Within DFT-PBEsol, Cu₂InGaS₄ (I-4) is found to have a theoretical density of 4.696 g/cc, a mean nearest-neighbour (NN) spacing of 2.300 Å, a lattice parameter a of 5.373 Å, a c of 10.78 Å and a mean bond length between the S site and its 4 nearest neighbours of 2.332 Å.
Co₂Li₁₁ (I-43m) was studied in DFT-PBEsol (remark: not the ground state), where its theoretical density equals 1.566 g/cc, its mean nearest-neighbour (NN) spacing equals 2.647 Å, its lattice parameter a equals 9.374 Å and its d_avg (Li site to first-shell neighbours) equals 2.872 Å.